DFT results

Formula  System  Theory  Remark  Result
Cu2O(100) with 5.6 bridging OH/nm² (model of native copper oxide)  dicarbonyl(methylcyclopentadienyl)(nitrosyl)molybdenum adsorbed, 1.43 nm² supercell  transition-state theory on HSE06-D3(BJ)//r2SCAN+rVV10  not checked against measurements  Arrhenius activation energy of molecular desorption (250 °C) 0.92 eV; log10 of the rate constant of molecular desorption in s⁻¹ (150 °C) 7.0; log10 of the rate constant of molecular desorption in s⁻¹ (250 °C) 9.1; log10 of the rate constant of molecular desorption in s⁻¹ (350 °C) 10.5; log10 of the rate constant of molecular desorption in s⁻¹ (450 °C) 11.5
clean W(110) surface  tricarbonyl(trimethylenemethane)ruthenium adsorbed on a full inhibitor layer of 3-hexyne (bound by hexyne → C6H9* + ½ H2; 3.4 per nm²), less one molecule per cell,, 1.48 nm² supercell  transition-state theory on r2SCAN+rVV10  not checked against measurements; with estimated vibrations  Arrhenius activation energy of molecular desorption (250 °C) 1.29 eV; log10 of the prefactor of molecular desorption in s⁻¹ (250 °C) 20.3; log10 of the rate constant of molecular desorption in s⁻¹ (150 °C) 4.9; log10 of the rate constant of molecular desorption in s⁻¹ (250 °C) 7.9; log10 of the rate constant of molecular desorption in s⁻¹ (350 °C) 9.8